Calculations on Ca5Cd in C2/m with PBEsol yield a heat of formation of -0.10 eV per atom.
Calculations on Zn3CuO in Pm-3m with BEEF-vdW yield a V/N of 14.6 Å³ per atom.